Calculated properties

We ran HSE06 hybrid DFT on a (0 1 0)-oriented In2 Te3 Zr1 surface (#12) (6.4 Å film) (remark: doubtful: it includes the strain energy of another functional's geometry) and found that its E_surf is 0.51 J/m2.
When a Zr substitutional on Ti (14-fold site) in ordered Hf0.5Ti1.5Al (#164) (16.7% Zr) is calculated with r²SCAN+SOC, the density of states N(E) averaged over approximately EF ± 0.4 eV is 0.899 states/eV per atom.